Computed values

revTPSS predicts that the v$_\text{Sn}$[0] defect in ordered Sn$_{0.125}$Si$_{0.375}$Ge$_{0.5}$ (space group R3m) (32-atom simulation cell) (remark: doubtful) has a density of states within about 0.4 eV of the Fermi level of 0.203 states/eV per atom.